| Formula | Space group | Case | Functional | Remark | Result |
|---|---|---|---|---|---|
| As3Nb4P3Ta2 | P1, no. 1 | Zr_Nb center (site 3 of 4), 1 in 16 | MS0 | - | density of states within about 0.4 eV of the Fermi level 0.294 states/eV per atom |
| CsCl-type CoSi | - | - | r2SCAN meta-GGA | - | density of states within about 0.4 eV of the Fermi level 0.494 states/eV per atom; spin polarisation near the Fermi level -63.60 %; largest spin moment on one atom 0.966 μB |
| CoHf6Zn2 | P-62m, no. 189 | - | HSE06 hybrid DFT | - | density of states within about 0.4 eV of the Fermi level 0.822 states/eV per atom |
| La2P2PtRh | P3m1, no. 156 | neutral Rh_P center (next to 3 Rh), 54-atom cell | mBEEF | - | density of states within about 0.4 eV of the Fermi level 0.446 states/eV per atom |
| HfMg4Pb2Zr | P4/mmm, no. 123 | - | DFT-LDA | - | density of states within about 0.4 eV of the Fermi level 0.514 states/eV per atom |
| AsIrZr | Imm2, no. 44 | neutral V_Zr center (16-fold site), 24-atom cell | MS0 | - | density of states within about 0.4 eV of the Fermi level 0.487 states/eV per atom |
| K4P2Pt | R-3m, no. 166 | neutral Pt_P center, 28-atom cell | r²SCAN+SOC | - | density of states within about 0.4 eV of the Fermi level 0.645 states/eV per atom |
| Mo4Ta | I4/mmm, no. 139 | neutral Mo_Ta center, 25-atom cell | HSE06 hybrid DFT | - | density of states within about 0.4 eV of the Fermi level 0.387 states/eV per atom |
| Al4Cu2Fe | I4/mmm, no. 139 | - | DFT (PBEsol) | - | density of states within about 0.4 eV of the Fermi level 0.482 states/eV per atom; shear modulus (Hill average) 75.36 GPa; Young's modulus (Hill average) 189.4 GPa; elastic constant C11 243.1 GPa; elastic constant C12 49.86 GPa; elastic constant C13 89.96 GPa |
| NbSi8Ti6Zr | P2/m, no. 10 | neutral V_Si center (next to 1 Nb, 4 Si, 5 Ti and 2 Zr), 32-atom cell | DFT (PBEsol) | - | density of states within about 0.4 eV of the Fermi level 0.653 states/eV per atom |
| Ge7Sn5 | P2, no. 3 | neutral V_Ge center (site 4 of 4), 24-atom cell | r²SCAN+D3(BJ) | - | density of states within about 0.4 eV of the Fermi level 0.239 states/eV per atom |
| Ga5O8Zn | I-4m2, no. 119 | - | HSE12s | - | density of states within about 0.4 eV of the Fermi level 0.074 states/eV per atom |
| half-Heusler MgPtSn | - | neutral V_Pt center, 24-atom cell | LAK | - | density of states within about 0.4 eV of the Fermi level 0.417 states/eV per atom |
| PuCo2 | Fd-3m | Ru substituting for Co, 1 in 16 | DFT-LDA | doubtful | density of states within about 0.4 eV of the Fermi level 2.328 states/eV per atom; spin polarisation near the Fermi level 68.10 %; net spin moment of the cell 27.43 μB; largest spin moment on one atom 4.341 μB |
| CaNbPd6 | P4/mmm, no. 123 | La_Ca center, 1 in 4 | BEEF-vdW | - | density of states within about 0.4 eV of the Fermi level 0.289 states/eV per atom |
| Au2Ag7InSn2 | Amm2 | neutral Ag vacancy (next to 8 Ag and 4 Au), 36-atom cell | DFT (PBEsol) | doubtful | density of states within about 0.4 eV of the Fermi level 0.298 states/eV per atom |
| Hf2PtV3 | R-3m, no. 166 | - | TM | - | density of states within about 0.4 eV of the Fermi level 0.860 states/eV per atom |
| HfNi2Si3Ti2 | Pm, no. 6 | - | DFT-LDA | - | density of states within about 0.4 eV of the Fermi level 0.833 states/eV per atom |
| In3NiRh2 | P-3m1, no. 164 | - | r2SCAN meta-GGA | - | density of states within about 0.4 eV of the Fermi level 0.530 states/eV per atom |
| SrPbCuO3 | C2/c | - | DFT (PBEsol) | - | density of states within about 0.4 eV of the Fermi level 0.153 states/eV per atom; highest zone-centre vibration of the computed cell 506.9 cm⁻¹ |
| IrTe2Zr6 | P31m, no. 157 | Ti_Zr center (14-fold site), 1 in 18 | r²SCAN+SOC | - | density of states within about 0.4 eV of the Fermi level 0.645 states/eV per atom |
| Sc3ZrO | Cm | - | vdW-DF | - | density of states within about 0.4 eV of the Fermi level 1.119 states/eV per atom |
| Sc4PtIn3 | P4/mmm | - | DFT (PBEsol) | - | density of states within about 0.4 eV of the Fermi level 0.837 states/eV per atom |
| ordered Si1.5Ge0.5C | Pmn21, no. 31 | - | DFT (PBEsol) | - | density of states within about 0.4 eV of the Fermi level 0.130 states/eV per atom |
| CuHf2Zn6 | P-3m1, no. 164 | neutral V_Zn center, 27-atom cell | r²SCAN+SOC | - | density of states within about 0.4 eV of the Fermi level 0.604 states/eV per atom |
| Ca2GeN2Rh2Si | P21/m, no. 11 | - | DFT (PBEsol) | - | density of states within about 0.4 eV of the Fermi level 0.210 states/eV per atom |
| Cu2GaMg3Y3 | P31m, no. 157 | - | HSE06 hybrid DFT | - | density of states within about 0.4 eV of the Fermi level 0.580 states/eV per atom |
| Ni3P4RuY2 | P-4m2, no. 115 | - | HSE12s | - | density of states within about 0.4 eV of the Fermi level 0.337 states/eV per atom |
| La5OSi3 | Fmmm, no. 69 | Ga_Si center (9-fold site), 1 in 12 | r²SCAN+SOC | - | density of states within about 0.4 eV of the Fermi level 0.777 states/eV per atom |
| rock-salt NTi | Fm-3m, no. 225 | Na_Ti center, 1 in 27 | AM05 | - | density of states within about 0.4 eV of the Fermi level 0.390 states/eV per atom |
| AuMgY4Zn2 | R-3m, no. 166 | neutral Y_Mg center, 32-atom cell | HSE12s | - | density of states within about 0.4 eV of the Fermi level 0.636 states/eV per atom |
| Sb3Sc4Te | Cmmm, no. 65 | neutral V_Sb center (site 1 of 2), 32-atom cell | WC | - | density of states within about 0.4 eV of the Fermi level 0.453 states/eV per atom |